compound & space group & functional & result \\
\hline
Li₂AcPuF₈ & I-4, #82 & r2SCAN & electron DOS mass m$_{de}$ 34 m₀; effective conduction band density of states (300 K) 5.1e+21 cm⁻³; E(next same-spin CB) − E(lowest CB) 0.12 eV; energy of the opposite-spin conduction band minimum above the CBM 1.62 eV; m$_h$* (DOS) 35 m₀; 300 K effective density of valence-band states N$_V$ 5.1e+21 cm⁻³ \\
C$_{19}$H$_{13}$BrO & P$\bar{1}$ & r2SCAN+rVV10 & electron DOS mass m$_{de}$ 7.9 m₀; effective conduction band density of states (300 K) 5.6e+20 cm⁻³; ΔE to next CB 0.04 eV; valence-band hole effective mass 8.7 m₀; m$_h$* (DOS) 9.6 m₀; 300 K effective density of valence-band states N$_V$ 7.5e+20 cm⁻³ \\
KTlTiF$_6$ & P312 & r2SCAN & electron DOS mass m$_{de}$ 21 m₀; effective conduction band density of states (300 K) 2.5e+21 cm⁻³; ΔE to next CB 0.00 eV; valence-band hole effective mass 1.5 m₀; m$_h$* (DOS) 1.5 m₀; 300 K effective density of valence-band states N$_V$ 4.4e+19 cm⁻³ \\
Cs2EuMgSb2 & P-4m2 & r2SCAN+rVV10 & electron DOS mass m$_{de}$ 0.38 m₀; effective conduction band density of states (300 K) 5.8e+18 cm⁻³; E(next same-spin CB) − E(lowest CB) 0.35 eV; m$_h$* (DOS) 47 m₀; 300 K effective density of valence-band states N$_V$ 8.1e+21 cm⁻³; energy offset ΔE to the next same-spin valence band 0.00 eV \\